DFT results

transition-state theory on optB88-vdW//r2SCAN+rVV10 run on amorphous SiO2 with 4.1 OH per nm², reaction O-[C6H15Si]* + Hf(NMe2)4 → O-Hf(NMe2)3* + [C6H15Si]NMe2 (Hf(NMe2)4 = tetrakis(dimethylamido)hafnium) at a full inhibitor layer of butyl(dimethylamino)dimethylsilane (bound by SiMe2(nBu)(NMe2) + H* → SiC6H15* + C2H7N; 2.1 per nm²), less one molecule per cell,, 1.45 nm² cell, gas at 10 Pa (remark: not checked against measurements; an unconfirmed saddle; one patch of a glass that a learned potential made; the slab has a lower form; with estimated vibrations) finished: log10 of the rate constant of the reaction from the adsorbed state in s⁻¹ (250 °C) = -11.0
r2SCAN+rVV10 run on bare β-Si3N4(0001), etch step CH3F(g) → CH3 (on 1 N) + F (on 1 Si) (CH3F breaking its C-F bond), 1.50 nm² cell (remark: not checked against measurements; the surface is metastable, as it has a lower form) finished: adsorption energy before reaction (negative if bound) = -1.23 eV, reaction energy (from the separated reactants to the product) = -4.51 eV
DFT (r2SCAN) run on W (Im-3m, cubic), 1/2[1-11](110) slip, normal strain of +3% across the plane (positive = tensile), σ⊥ held at the resulting value and its work included finished: slip vector length = 2.744 Å
LC-ωPBE-D3(BJ)/SMD//B3LYP-D4 run on aqueous-phase scission of the germanium–silicon bond in Ge(SiH3)(OH)2-SiH3 (a molecular model for SiGe) by the H2F3⁻ ion, 1 M etchant, +3 explicit H2O, direct reaction, no adduct formed (remark: this method missed its lab check; the change with temperature is unreliable; ωB97M-V's barriers for Ge and SiGe are far above those from measured etch rates) finished: log10 of the Eyring rate per bond in s⁻¹ (80 °C, 1 mol/L of etchant) = -11.8
HSE06-D3(BJ)//r2SCAN+rVV10 run on Si0.5Ge0.5(100)-2×1 with one F saturating the dangling bond of each dimer atom, etch step (*Si)2SiF2 → the surface without it + SiF2(g) (SiF2 leaving; once the site has reacted with 1 F2), silicon atom with starting bonds of 1.59 and 1.59 Å to fluorine and 2.34 and 2.34 Å to silicon, losing the 2.34 Å bond, 1.22 nm² simulation cell (remark: its k-points omit Γ, so the gap may be too wide; one random arrangement of the alloy) finished: computed gap of the thin slab with its surface states (before the step) = 1.91 eV, highest occupied level of the slab (before the step, relative to vacuum) = -7.38 eV, lowest unoccupied level of the slab (before the step, relative to vacuum) = -5.48 eV, computed gap of the thin slab with its surface states (after the step, with any gaseous product gone) = 1.10 eV, highest occupied level of the slab (after the step, with any gaseous product gone, relative to vacuum) = -7.34 eV, lowest unoccupied level of the slab (after the step, with any gaseous product gone, relative to vacuum) = -6.24 eV
PBE0-D3(BJ) run on gas-phase reaction WCl2(NH2)4 → WCl(NH2)4 + Cl finished: W-Cl distance to the leaving ligand in the reactant = 2.405 Å, total Wiberg-Mayer bond order to the leaving ligand = 0.65, relaxed force constant of the bond that breaks = 135 N/m, Bader charge on the leaving ligand in the reactant = -0.62 e, electronic dissociation energy to unrelaxed fragments = 394 kJ/mol
r2SCAN+rVV10//rev-vdW-DF2 run on AlH2(hfac) adsorbed on Ru(0001), hfac: hexafluoroacetylacetonate (remark: the same calculation in rev-vdW-DF2 missed its lab check; some starts fell apart, so it may be short-lived) finished: adsorption energy (negative if bound) = -4.55 eV, formation energy (against Al(s), H2O(g), CH4(g), HF(g) and H2(g)) = 5.04 eV
r2SCAN+rVV10 run on SrCp2 adsorbed on hydroxylated α-Al2O3(0001), with 15.3 bridging OH per nm², undissociated, 0.73 molecules/nm² (remark: not checked against measurements) finished: adsorption energy (negative if bound) = -1.79 eV